DFT results

Task: estimate the PBEsol (partly with r2SCAN force constants) + T-matrix and Boltzmann transport result for Bi_As in indium monoarsenide (charge q = 0, n_def = 1×10²⁰ cm⁻³) (remark: the same calculation in r2SCAN missed its lab check; the host's gap nearly or wholly closes in this functional).
Answer: phonon thermal conductivity k_ph at 300 K for a Casimir length of 20 nm 2.62 W/m·K, phonon thermal conductivity k_ph at 300 K for a Casimir length of 100 nm 4.82 W/m·K and phonon thermal conductivity k_ph at 300 K for a Casimir length of 1000 nm 8.14 W/m·K

Task: estimate the DD-PBE0 on HSE06 geometries result for Al on In's site next to N on O's site in bixbyite In2O3 (Ia-3) (charge +2, spin 1/2, on the In site with 6 O at a mean 2.19 Å, about C1 symmetry, nucleus: O with 1 N at 1.37 Å and 2 In at 2.28 to 2.36 Å, 1.37 Å from the atom with the most spin).
Answer: isotropic ¹⁷O HFCC -20.4 MHz, uniaxial hyperfine constant b of the oxygen-17 nucleus (A∥ = a + 2b) -37.0 MHz, ¹⁷O quadrupole coupling constant -11.2 MHz and atomic spin population (Voronoi partitioning) 0.206 electrons

Task: estimate the r2SCAN on r2SCAN+rVV10 geometries result for a Cl atom (in Cl3Ti; bonded to Ti, and to Ti of the surface) of the adsorbed product of the step O-H* + TiCl4 → O-TiCl3* + HCl on hydroxylated anatase TiO2 (001) facet with 4.7 singly coordinated OH groups per nm² (adsorption density 0.78 nm⁻²) (remark: the real surface's full reconstruction is left out; the product may have lower forms).
Answer: Bader electrons gained by the adsorbate upon core-hole creation (overestimates the charge transfer) 0.28

Task: estimate the LC-ωPBE result for a dangling bond of N3≡Si• type near the Si3N4 interface with both polar faces of Al0.25Ga0.75N (1.0 Å into the amorphous Si3N4 from interface 2, the N face, (000-1), of Al0.25Ga0.75N against Si3N4, total charge 0, reaction: Si• + HF → Si-F + H) (remark: one path at one site in one model; not checked against measurements).
Answer: energy of the separated products relative to the separated reactants -0.82 eV

Q: What does r2SCAN+rVV10 give for the etch step CH3Cl(g) → CH3 (on 3 Ta) + Cl (on 3 Ta) (CH3Cl breaking its C-Cl bond) on clean Ta-terminated θ-TaN(0001) (cell area 0.89 nm²) (remark: the surface is metastable, as it has a lower form)?
A: The r(Cl-C) at the TS, bond broken is 2.16 angstrom and the ν_imag of the transition state (lower bound) is 137 cm⁻¹.

Task: estimate the r²SCAN result for Ti substituting for Si at the coincidence interface of Si-terminated CoSi2(111) with Ti(0001) (substituting for Si 0.9 Å from the interface plane, one solute atom per 0.86 nm², matched at 7:12 surface cells, rotated by 10.9°, Ti strained by -2.2% and -2.2%) (remark: not checked against measurements; an idealized interface, with no sites tried inside the Ti; the partner has distorted; the host has moments that may be an artifact; the interface was relaxed in a higher electronic state).
Answer: solute segregation energy, referenced to a substitutional site in bulk CoSi2 (negative values favour segregation) 1.31 eV

Q: What does r²SCAN give for a nearest-neighbor Ti_Mo–C_S pair in 2H-moly disulfide (P6_3/mmc) (2H, expt. lattice, 0 charge state)?
A: The mean Bader charge per atom for 2 S atoms lying 3.8 Å from the defect center is -0.64 e and the mean Bader charge per atom for 2 Mo atoms lying 4.3 Å from the defect center is 1.26 e.

Task: estimate the PBE0-D3(BJ)//ωB97X-D3(BJ) result for the gas-phase dissociative electron attachment e⁻ + BH(iPr)2 → B(iPr)2 + H⁻ (remark: not checked against measurements).
Answer: E_th (thermochemical, 0 K) 3.65 eV

Q: What does rev-vdW-DF2 give for adsorbed C2H2 on CoAl(110) (mixed Al/Co termination, CO precoverage 4.4 nm⁻²) (A = 0.91 nm²)?
A: The shortest C–Co bond length between adsorbate and surface is 2.02 angstrom, the shortest C–Al bond length between adsorbate and surface is 2.05 angstrom, the d(C–H) in the adsorbate is 1.10 angstrom and the C–C bond length in the adsorbate is 1.38 angstrom.

Q: What does r²SCAN give for an O atom (bonded to 2 In, 1 Ga and 1 Zn; 3.08 Å from the defect) at interstitial H (charge -1; as a hydroxyl; nearest metals In at 2.3 Å, Zn at 2.3 Å, Zn at 2.6 Å, In at 2.7 Å and In at 2.8 Å) in amorphous indium gallium zinc oxide with an atomic ratio of In:Ga:Zn = 3:1:1 (remark: such values missed their lab check; a learned potential made the glass; it may ionize in a larger cell; metals trap two of the electrons, and in HSE06 such forms are almost never as stable as charge +1)?
A: The ¹⁷O quadrupolar coupling constant C_Q is -2.42 MHz and the EFG asymmetry parameter η is 0.80.

Q: What does HSE06 on r2SCAN geometries give for an O atom (bonded to 1 In, 1 Ga and 1 Zn; 2.68 Å from the defect) at interstitial H (charge -1; as a hydroxyl; nearest metals Ga at 2.4 Å, Ga at 2.7 Å, In at 2.8 Å, In at 3.0 Å and Ga at 3.1 Å) in amorphous indium gallium zinc oxide with an atomic ratio of In:Ga:Zn = 1:4:1 (remark: such values missed their lab check; a learned potential made the glass; metals trap two of the electrons, and in HSE06 such forms are almost never as stable as charge +1; the sign means little, as η is near 1)?
A: The ¹⁷O quadrupolar coupling constant C_Q is -4.80 MHz.

Task: estimate the HSE result for a nearest-neighbor O_i–Cl_O pair in monoclinic zirconium(IV) oxide (P2_1/c) (charge -2, spin 1/2, on the O site with 3 Zr at a mean 2.09 Å, about C1 symmetry, nucleus: Zr with 6 O at 2.11 to 2.28 Å and 1 Cl at 2.48 Å, with the most spin) (remark: hardly checked against measurements for such a metal; much of the isotropic part may be the PAW potential's error; the isotropic part is numerically unsure by about 3 MHz; the orbital term is left out, and may be large; the isotropic part lacks core polarization).
Answer: a_iso(⁹¹Zr) 71.8 MHz